| Crystal | Space group | Case | Functional | Remark | Result |
|---|---|---|---|---|---|
| L12 Fe3Ga | - | uniaxial strain ∥ [001]: +1.5% | GGA-PBEsol | doubtful | density of states within about 0.2 eV of the Fermi level 0.451 states/eV per atom; spin polarisation near the Fermi level -28.49 % |
| orthorhombic Pd2GeSi | Pmn2_1, #31 | - | LDA | - | density of states within about 0.2 eV of the Fermi level 0.234 states/eV per atom |
| orthorhombic YIrC2 | Amm2, #38 | - | GGA-PBE | - | density of states within about 0.2 eV of the Fermi level 0.241 states/eV per atom; mean Fermi velocity 4.037 10⁵ m/s |
| hexagonal TaNbCo6 | P-6m2, #187 | +2.4% (0001) biaxial strain | LAK | - | density of states within about 0.2 eV of the Fermi level 0.821 states/eV per atom |
| orthorhombic ScTaH2 | Pmmm, #47 | - | LDA | - | density of states within about 0.2 eV of the Fermi level 0.412 states/eV per atom |
| D022-TiGa3 | - | uniaxial strain ∥ [110]: -3% | PW91 | - | density of states within about 0.2 eV of the Fermi level 0.345 states/eV per atom; mean Fermi velocity 5.783 10⁵ m/s |
| C15 HfNi2 | Fd-3m, #227 | - | PW91 | - | density of states within about 0.2 eV of the Fermi level 0.641 states/eV per atom |
| CrTaN2 | R-3m | on the lattice of CrMoN2 | GGA-PBEsol | - | density of states within about 0.2 eV of the Fermi level 0.522 states/eV per atom; mean Fermi velocity 4.778 10⁵ m/s; spin polarisation near the Fermi level 19.31 %; largest spin moment on one atom 2.169 μB |
| hcp ruthenium metal | P6_3/mmc, #194 | (10-10)-plane biaxial strain: +3%, cell clamped out of plane | GGA-PBEsol | - | density of states within about 0.2 eV of the Fermi level 0.897 states/eV per atom; mean Fermi velocity 6.135 10⁵ m/s |
| cubic Si4GeC3 | P-43m, #215 | uniaxial strain ∥ [111]: -1% | PW91 | doubtful | density of states within about 0.2 eV of the Fermi level 0.103 states/eV per atom |
| tetragonal TiCoIrAl | P4mm, #99 | - | GGA-PBEsol | - | density of states within about 0.2 eV of the Fermi level 0.669 states/eV per atom; mean Fermi velocity 2.483 10⁵ m/s; spin polarisation near the Fermi level 25.02 %; largest spin moment on one atom 0.827 μB |
| BaSnO2S | P4/mmm | - | GGA-PBEsol | doubtful | density of states within about 0.2 eV of the Fermi level 0.096 states/eV per atom |